Simulation summary

Within rev-vdW-DF2, a nanosheet of HfSeTe (No. 156) (2 layers) is found to have an electronic DOS in a window of about ±0.2 eV centered on the Fermi energy of 0.148 states/eV per atom.

the FeB-type TiSi(010) surface (No. 62) (3.6 Å film) was studied in DFT (LDA), where its electronic DOS in a window of about ±0.2 eV centered on the Fermi energy equals 0.894 states/eV per atom.

The (100) surface plane of Cr-Co-Cu compound CrCoCu (No. 44) (3.7 Å film) was studied in DFT-PBEsol (remark: doubtful), where its electronic DOS in a window of about ±0.2 eV centered on the Fermi energy equals 1.288 states/eV per atom.

Within DFT-PBE, a nanosheet of titanium sulfide (TiS<sub>2</sub>) (No. 164) (3 layers) (remark: doubtful) is found to have an electronic DOS in a window of about ±0.2 eV centered on the Fermi energy of 0.149 states/eV per atom.